{"compound": "amorphous Si3N4 with 4.3 NH2 and 4.3 NH per nm²", "system": "etch step (*N)SiF3 + HF(g) + NH3(g) → *NH + NH3(g) + SiF4(g) (HF breaking the last Si-N back bond, with NH3 as the proton's relay; once the site has reacted with 2 HF), at the Si that starts bonded to F at 1.58, F at 1.58, F at 1.58 and N at 1.67 Å, whose 1.67 Å bond breaks, 1.16 nm² cell", "method": "rev-vdW-DF2//r2SCAN+rVV10", "remark": "not checked against measurements; one patch of a glass that a learned potential made; one site of one small amorphous model; the surface is metastable, as it has a lower form", "total adsorption energy of the two co-adsorbed reactants (negative for exothermic adsorption) [eV]": -1.30}
{"compound": "lattice diffusion of Ru in fcc Rh", "method": "r2SCAN", "remark": "this method missed its lab check; not relaxed in its magnetic state", "migration barrier of the Ru_Rh–V_Rh complex [eV]": 2.12}
{"compound": "a-In–Ga–Zn–O with cation ratio In:Ga:Zn = 10:1:1", "system": "In atom (bonded to 4 O and 1 H; to 5 O without the defect; 2.00 Å from the defect) at an O vacancy holding one H (charge +1; as H on metal; the missing O was bonded to 3 In and 1 Zn; nearest metals In at 2.2 Å, In at 2.3 Å, Zn at 2.7 Å, In at 2.7 Å and Zn at 3.6 Å)", "method": "r2SCAN", "remark": "such values missed their lab check, which had only other elements; a learned potential made the glass", "C_Q(¹¹⁵In) [MHz]": 140, "EFG tensor asymmetry": 0.63}
{"compound": "rutile-structured TiO2 with Ti-site C substitution (1 in 16 f.u.)", "system": "stress-free, space group Cm, the ideal rutile cell's axes a ≤ b, single domain at 0 K and fixed strain", "method": "LDA", "remark": "the same calculation in r2SCAN+rVV10 missed its lab check; functionals disagree over twofold along one direction; the cell is polar, so this may be a frozen ferroelectric's response; undoped rutile TiO2 comes out much too soft", "smallest principal value of the zero-frequency dielectric tensor": 96.7, "intermediate principal value of the static permittivity tensor": 106, "largest principal static dielectric constant": 161}
{"compound": "ruthenium", "space_group": "P6_3/mmc", "system": "substitutional-interstitial Ni-O pair (Ni on the Ru site), supercell: 96 sites, separation: 1.79 Å, shared host neighbors: none, Ru neighbors of O: 3", "method": "RPBE on rescaled r2SCAN geometries", "remark": "not checked against measurements", "pair binding energy (positive when binding is favorable) [eV]": 0.294}
{"compound": "(101)-oriented alpha-cristobalite SiO2 with a silanol number of 4.9 OH/nm2 (all single silanols)", "system": "reaction O-AlMe(OiPr)* + H2 → O-AlH(OiPr)* + CH4 (co-reactant's ligand exchange; following O-H* + AlMe2(OiPr) → O-AlMe(OiPr)* + CH4; the grafted Al is bonded to one O and one OH of the surface), periodic cell with a 1.63 nm² cross section", "method": "HSE06-D3(BJ)//r2SCAN+rVV10", "remark": "not checked against measurements", "binding energy of the reactant to the surface (negative if bound) [eV]": -0.08, "E(separated products) − E(separated reactants) [eV]": -0.21, "E(adsorbed products before desorption) − E(separated reactants) [eV]": -0.40, "ΔE_des (gaseous product) [eV]": 0.19}
{"compound": "a-In–Ga–Zn–O with cation ratio In:Ga:Zn = 2:1:2", "system": "Zn atom (bonded to 4 O at 1.87 to 2.00 Å), pristine, quenched model 7", "method": "r2SCAN with semicore states", "remark": "such values missed their lab check; a learned potential made the glass; the sign means little, as η is near 1", "C_Q (e²qQ/h) of ⁶⁷Zn [MHz]": 19.2}
{"compound": "vanadium nitride", "space_group": "P-6m2", "system": "vacancy-mediated migration of Ca, at a V lattice site with a paired V vacancy, rich limits bounded by the pure elements or by spontaneously forming vacancies, no competing compounds included", "method": "PBEsol on r2SCAN geometries", "remark": "the same calculation in r2SCAN missed its lab check; a structure wasn't relaxed in its final electronic state; diffusion in real samples may be far faster", "activation energy of diffusion with equilibrium vacancies, V-rich [eV]": 6.67, "activation energy of diffusion with equilibrium vacancies, N-rich [eV]": 3.91}
{"compound": "otherwise H-terminated diamond (110) surface", "system": "reaction H(g) + CH3* → CH4(g) (abstraction by a radical) at a surface C atom, H on an adjacent C, 1.07 nm² surface cell", "method": "transition-state theory on RPBE//r2SCAN+rVV10", "remark": "r2SCAN+rVV10 missed its lab check on barriers", "log rate (base 10, s⁻¹ per free site) with the gas at 1 Torr as the initial state, at 700 °C": 1.2, "log rate (base 10, s⁻¹ per free site) with the gas at 1 Torr as the initial state, at 900 °C": 1.9, "log rate (base 10, s⁻¹ per free site) with the gas at 1 Torr as the initial state, at 1100 °C": 2.4}
{"compound": "BN (boron nitride)", "space_group": "F-43m", "system": "Zn dopant on a B site, net spin 1 μB at charge 0 and 0 μB at charge -1", "method": "r2SCAN", "mass-weighted structural difference ΔQ = (Σ mi ΔR_i²)^½ between charge states 0 and -1 [amu^½ Å]": 0.36, "maximum atomic displacement between charge states 0 and -1 [Å]": 0.03}
{"compound": "ordered In0.25Al0.75P", "space_group": "P-43m", "system": "Cu atom occupying an In lattice site (Cu_In), alloy with ordered site occupancies", "method": "r2SCAN with HSE06 band edges", "remark": "this method missed its lab check on levels", "ZPL energy for hole capture by the -2 charge state [eV]": 1.33, "relaxation energy for hole capture in charge state -2 [eV]": 0.18, "⟨ħω⟩ (h⁺ capture, initial q = -2) [meV]": 36, "Huang–Rhys factor (lower bound) for hole capture in the -2 charge state": 4.9, "classical barrier for nonradiative hole capture in charge state -2 [eV]": 1.91, "FWHM at 300 K of the luminescence from hole capture by a centre of charge -2 [eV]": 0.24}
{"compound": "gaseous SiF3(OH)", "system": "name: trifluoro(hydroxy)silane", "method": "G0W0@ωB97X-D3(BJ)//ωB97X-D3(BJ)", "binding energy of the occupied level numbered 7 from the HOMO, degenerate sets counted once [eV]": 19.5}
{"compound": "aluminum nitride", "system": "Y–Zr defect pair (Y_Al–Zr_Al), charge -1, spin 1, about Cs symmetry, nucleus: Al with 4 N at 1.86 to 1.89 Å, 2.91 Å from the atom with the most spin, mean of 2 alike", "method": "r2SCAN on HSE06 geometries", "remark": "sensitive to the k-mesh; the sign means little, as η is near 1", "quadrupole coupling constant CQ(²⁷Al) [MHz]": -3.21}
{"compound": "the gas-phase protolysis Ti(N(CH3)2)4 + H2O2 → Ti(N(CH3)2)3(OOH) + HN(CH3)2", "method": "r2SCAN-D4//ωB97X-D3(BJ)", "remark": "the same calculation in ωB97M-V missed its lab check on transition metals' reaction enthalpies", "molar reaction enthalpy ΔrH at T = 298 K [kJ/mol]": -78.4}
{"compound": "dissociation of adsorbed Si2Cl6 into 2 adsorbed SiCl3 on the Si-terminated CoSi2(111) surface precovered with 8.1 Cl per nm²", "system": "simulation cell of 1.12 nm² in the surface plane", "method": "harmonic transition-state theory on r2SCAN+rVV10//rev-vdW-DF2", "remark": "the same calculation in rev-vdW-DF2 missed its lab check on clean surfaces' barriers; the barrier may be too high, as the path starts above the reactants' lowest state; the layer rearranges into a higher form than its reference, and a lower one may exist; only an estimate, as no saddle converged; may be too fast, as any rise to the separated fragments isn't counted; further bonds break past the saddle", "log10 of the reactive sticking probability at 300 °C, assuming no blocking by the layer": -56.1}
{"compound": "Ge/Ce co-doped tetragonal Hf0.5Zr0.5O2 (P42/nmc) with 3.12% Ge and 3.12% Ce on the cation sites", "system": "σ = 0, single SQS configuration, Hf15Zr15GeCeO64", "method": "LDA", "remark": "not checked against measurements", "theoretical E_gap (counting any defect levels) [eV]": 2.48}